{"compound": "monolayer SnSe2 on a polar monolayer of α-In2Se3-type In2Te3", "system": "2×2 on √3×√3 cells, rotated by 30°, the polar layer strained to fit, as the polar layer's dipole switches from away from SnSe2 to toward it", "method": "rev-vdW-DF2", "remark": "not checked against measurements; rough, as the gap is nearly or fully closed; sensitive to the choice of valence shells", "change in total energy per unit area [meV Å⁻²]": 0.45}
{"compound": "monolayer PtSe2 on a polar monolayer of α-In2Se3-type Al2Se3", "system": "1×1 on 1×1 cells, the polar layer strained to fit, as the polar layer's dipole switches from away from PtSe2 to toward it", "method": "optB86b-vdW", "remark": "not checked against measurements; sensitive to the choice of valence shells", "change in total energy per unit area [meV Å⁻²]": 0.77}